Calculated properties

We ran DFT-LDA on a (100)-oriented surface of CsAuS (Cmcm) (10.4 Å thin film) and found that its computed smallest direct gap is 1.638 eV. We ran HSE06 hybrid DFT on Se at the I position ($\mathrm{Se_{I}}$) (site 1 of 3) in CsRb$_4$I$_5$ (Immm) (1 out of 15) and found that its computed widest band gap in the vicinity of the Fermi level is 2.623 eV, its computed energy gap between occupied and unoccupied states is 1.636 eV and its net spin magnetization integrated over the cell is 1 Bohr magnetons. When a (111) film of Mn3Sb (about 9 Å thick) is calculated with r2SCAN meta-GGA (remark: doubtful), the E$_{vac}$ − E$_F$ is 4.15 eV. We ran DFT (PBEsol) on a (110)-oriented surface of NiSbO$_2$ (C222$_1$) (8.8 Å thin film) and found that its computed band gap is 0.00 eV. We ran HSE06 hybrid DFT on Ta2Ge (Pnma) and found that its computed band gap is 0.00 eV. Experiment gives Ta2Ge (phase not stated) a band gap of 0 eV (a metal, no gap). When a neutral O vacancy ($\mathrm{V_{O}}$) (site 1 of 3) in RhPO$_5$ (C2/c) (28 atoms per supercell, pure elements as reference) is calculated with r2SCAN+D3(BJ) (remark: doubtful: it includes the strain energy of another functional's geometry), the E$_{form}$ is 0.83 eV. When Ca at the Sr position ($\mathrm{Ca_{Sr}}$) in Sr$_2$WAgO$_6$ (C2/m) (1 out of 6) is calculated with HSE06 hybrid DFT (remark: doubtful: the cells may differ in a second way, such as a distortion that only some of them made, so their differences needn't come from the stated change), the N(E) within ~0.4 eV of E$_F$ is 0.151 states/eV per atom. We ran DFT (PBEsol) on Te at the Br position ($\mathrm{Te_{Br}}$) (next to 2 Lu) in a sheet of LuScS$_2$Br$_2$ (1 out of 12) (remark: doubtful) and found that its EA is 5.89 eV. When the (100) surface of FeCo5Ni2 (I4/mmm) (8.7 Å film) is calculated with HSE06 hybrid DFT (remark: doubtful: the cells may be in different spin or electronic states, so their differences needn't come from the stated change), the N(E) within ~0.2 eV of E$_F$ is 0.228 states/eV per atom and the spin polarization ratio near the Fermi energy is -26.40 %. We ran r2SCAN meta-GGA on a neutral native In interstitial ($\mathrm{In_{i}}$) in Ir$_3$In$_7$ (Im$\bar{3}$m) (40 atoms per supercell) and found that its computed energy gap between occupied and unoccupied states is 0.000 eV. When Sb at the Si position ($\mathrm{Sb_{Si}}$) (5-fold site) in BaPdSi$_3$ (I4mm) (1 out of 15) is calculated with HSE06 hybrid DFT, the energy of substitution is -0.31 eV. When a (11$\bar{2}$0)-oriented surface of Ba$_2$IrNiZn$_6$ (R$\bar{3}$m) (6.6 Å thin film) is calculated with DFT (PBEsol), the computed band gap is 0.00 eV. We ran r2SCAN meta-GGA on a neutral Ni vacancy (site 2 of 4) in Ni9Zn2Sb (P4/mmm) (48-atom cell, from the pure elements) and found that its E$_{form}$ is 1.45 eV. We ran DFT-LDA on N substituting for O (next to 1 Ga) in Ca2MnGaO5 (Cm) (1 in 20) (remark: doubtful: it includes the strain energy of another functional's geometry) and found that its energy of substitution is 3.25 eV. We ran rMS-RPBEl on neutral Al on the Nb site ($\mathrm{Al_{Nb}}$) in Nb$_6$MnAl (Pm$\bar{3}$) (32 atoms per supercell) (remark: doubtful) and found that its maximum local spin moment is 2.389 Bohr magnetons. We ran HSE06 hybrid DFT on neutral As on the S site ($\mathrm{As_{S}}$) in USAs (P4/nmm) (24 atoms per supercell) and found that its net spin magnetization integrated over the cell is 17.67 Bohr magnetons and its maximum local spin moment is 2.352 Bohr magnetons. We ran r2SCAN meta-GGA on Eu at the Ba position ($\mathrm{Eu_{Ba}}$) in barium silicide (P6/mmm) (1 out of 12) and found that its energy of substitution is -0.03 eV. When orthorhombic Cs2RuF2I3Br (Fmm2) is calculated with HSE06 hybrid DFT, the nearest-neighbor distance averaged over I atoms is 2.712 Å. When Ge at the Sb position ($\mathrm{Ge_{Sb}}$) in YGa$_2$Sb (P4/mmm) (1 out of 8) is calculated with DFT (PBEsol), the N(E) within ~0.4 eV of E$_F$ is 0.385 states/eV per atom. We ran DFT (PBEsol) on a (110)-oriented surface of Pb$_2$HgO$_2$Cl$_2$ (C2/m) (3.7 Å thin film) and found that its ionisation energy is 5.71 eV. When the tetragonal YCuBi2 (101) surface (P4/nmm) (8.1 Å film) is calculated with DFT (PBEsol), the N(E) within ~0.2 eV of E$_F$ is 0.315 states/eV per atom. When a (100)-oriented surface of ZrNbSb (Pnma) (3.7 Å thin film) is calculated with r2SCAN meta-GGA, the surface energy γ is 1.95 J/m^2. We ran Stillinger-Weber (force field) on Zn$_8$Se$_4$TeS$_3$ (R3m) and found that its arithmetic mean of the Voigt and Reuss shear moduli is 33.05 GPa, its aggregate Young's modulus Y (VRH) is 86.80 GPa, its elastic stiffness constant C$_{11}$ is 117.3 GPa, its elastic stiffness constant C$_{12}$ is 53.63 GPa, its elastic stiffness constant C$_{13}$ is 54.27 GPa and its elastic stiffness constant C$_{33}$ is 140.8 GPa. We ran OFR2 on WPd$_3$ (Pmmn) and found that its computed band gap is 0.00 eV.